Simulation summary

Q: What does WC give for a Pb atom occupying an Al lattice site in AlGaBeSe4 (space group I-4, #82) (1 out of 8) (remark: doubtful: the moment doesn't fit the electron count, so bands are partly filled on this k-mesh)?
A: The total magnetic moment per cell is 0.717 μB and the largest local magnetic moment (spin contribution) is 0.073 μB.

Task: estimate the GGA-PBEsol result for a (100) slab of CuAg8 (space group C2/m, #12) (d_slab = 8.7 Å) (remark: doubtful).
Answer: DOS within ~0.2 eV of E_F 0.307 states/eV per atom

Task: estimate the r²SCAN-L result for WV3B8 (space group P6/mmm, #191) (remark: doubtful: it includes the strain energy of another functional's geometry).
Answer: formation energy per atom -0.54 eV per atom

Task: estimate the PBEsol+DMFT result for a Zr atom occupying a Ti lattice site in TiTlCs2Cl6 (space group Fm-3m, #225) (1 out of 4).
Answer: maximum dynamically screened moment of a d shell in the paramagnetic state 0.995 μB and highest instantaneous on-site magnetic moment of the d electrons 1.342 μB

Q: What does HSE give for Nb substituting for Ti in Ti3AlC (space group Pm-3m) (1 in 24)?
A: The ΔE_sub is 0.61 eV.

Task: estimate the GGA-PBEsol result for the (11-20) surface of CuFeSb (space group R3m) (6.1 Å film) (remark: doubtful: the cells may differ in a second way, such as a distortion that only some of them made, so their differences needn't come from the stated change).
Answer: net spin moment 0.83 μ_B/atom

Task: estimate the BEEF-vdW result for an O atom occupying a N lattice site in NbCrCN (space group P4/mmm, #123) (1 out of 8).
Answer: DOS within ~0.4 eV of E_F 0.389 states/eV per atom, total magnetic moment per cell 0.000 μB and largest local magnetic moment (spin contribution) 2.653 μB

Q: What does GGA-PBEsol give for InZn2La (space group Pmma, #51)?
A: The DOS within ~0.4 eV of E_F is 0.459 states/eV per atom.